First-principles data

breakdown of Zn(C2H5)F already adsorbed on rhodium (111) into ZnF* and C2H5* by harmonic transition-state theory on RPBE//rev-vdW-DF2 (remark: the saddle is mainly another motion than the bond's breaking) => log10 of the forward rate coefficient in s⁻¹ at 200 °C 8.9, log10 of the forward rate coefficient in s⁻¹ at 300 °C 9.5, log10 of the forward rate coefficient in s⁻¹ at 400 °C 9.9, lg(k_rev/s⁻¹) at 300 °C, site-normalised, unit coverages 4.3, log10 of the reactive sticking coefficient at 300 °C -4.0
reaction cod* + O* → cyclo[CCH2CH2CHCHCH2CH2CH]* + OH* on Ir(211), cod: 1,5-cyclooctadiene by harmonic transition-state theory on optB88-vdW//rev-vdW-DF2 (remark: the same calculation in rev-vdW-DF2 missed its lab check on barriers) => log10 of the forward reaction rate per site in s⁻¹ at unit coverages and 200 °C -2.7, log10 of the forward reaction rate per site in s⁻¹ at unit coverages and 300 °C 0.1, log10 of the forward reaction rate per site in s⁻¹ at unit coverages and 400 °C 2.1, lg(k_rev/s⁻¹) at 300 °C, site-normalised, unit coverages -0.3
the reaction NH2* + O* → NH* + OH* on Mo(111) by harmonic transition-state theory on RPBE//rev-vdW-DF2 => log10 of the forward reaction rate per site in s⁻¹ at unit coverages and 200 °C 6.1, log10 of the forward reaction rate per site in s⁻¹ at unit coverages and 300 °C 7.3, log10 of the forward reaction rate per site in s⁻¹ at unit coverages and 400 °C 8.1, lg(k_rev/s⁻¹) at 300 °C, site-normalised, unit coverages 10.1
the reaction CH3CH2CH3* → CH3CH2CH2* + H* on Si-terminated HfSi(210) (axes b < c < a) by harmonic transition-state theory on optB88-vdW//rev-vdW-DF2 (remark: the same calculation in rev-vdW-DF2 missed its lab check on barriers) => log10 of the forward rate coefficient in s⁻¹ at 200 °C 1.5, log10 of the forward rate coefficient in s⁻¹ at 300 °C 3.3, log10 of the forward rate coefficient in s⁻¹ at 400 °C 4.6, lg(k_rev/s⁻¹) at 300 °C, site-normalised, unit coverages 8.7, log10 of the reactive sticking coefficient at 300 °C -7.8